Computed values

hexagonal Dy(OH)3 in P63/m, holes; r2SCAN + SOC; Seebeck coefficient at 300 K and a carrier concentration of 1e+18 cm⁻³ 530 μV K⁻¹; Seebeck coefficient at 300 K and a carrier concentration of 1e+19 cm⁻³ 334 μV K⁻¹; Seebeck coefficient at 300 K and a carrier concentration of 1e+20 cm⁻³ 154 μV K⁻¹; Seebeck coefficient at 300 K and a carrier concentration of 1e+21 cm⁻³ 58 μV K⁻¹
ScBiO$_{4}$ in Cmmm, holes in the valence band; r2SCAN + SOC (remark: The undoped crystal's own electrons and holes change the coefficient by 10 μV/K or more up to 10¹⁹ per cm³ at 900 K, and the second set's often at heavier doping and lower temperature too. Those values, of which some even have their sign reversed, hang on the gap, and on giving electrons and holes the same relaxation time. r2SCAN usually makes a gap too narrow. HSE06 gives these bands a gap of 1.80 eV); Seebeck coefficient at 300 K and a carrier concentration of 1e+18 cm⁻³ 564 μV K⁻¹; Seebeck coefficient at 300 K and a carrier concentration of 1e+19 cm⁻³ 367 μV K⁻¹; Seebeck coefficient at 300 K and a carrier concentration of 1e+20 cm⁻³ 181 μV K⁻¹; Seebeck coefficient at 300 K and a carrier concentration of 1e+21 cm⁻³ 55 μV K⁻¹